DFT results

| formula | symmetry | system | lab value | method | remark | result |
|---|---|---|---|---|---|---|
| GaAlP2 | Pmc21 | (010) surface, 6.7 Å film | - | PET-OMat-S (machine-learned potential) | - | surface energy 0.62 J m⁻² |
| Hf3SSe5 | P3m1 | neutral sulfur vacancy, 63-atom cell, from the pure elements | - | r²SCAN+rVV10 | doubtful: it includes the strain energy of another functional's geometry | E_form 4.54 eV |
| ordered In0.5Al0.5N | Cm | cadmium dopant on an aluminum site (site 3 of 3), 16.7% Cd | In0.5Al0.5N (alloy, wurtzite, P63mc): optical gap 2.56 eV (film, sputtered on sapphire, degenerate n-type 10^20-10^21 cm-3, Burstein-Moss shifted) | PBEsol | doubtful: the moment doesn't fit the electron count, so bands are partly filled on this k-mesh | computed largest spacing between adjacent energy levels near the Fermi level 0.582 eV; computed HOMO-LUMO gap 0.000 eV |
| ThRh2Si2 | I4/mmm | (100) surface, 8.1 Å film | - | PBEsol | doubtful | DOS within ~0.2 eV of EF 0.501 states/eV per atom |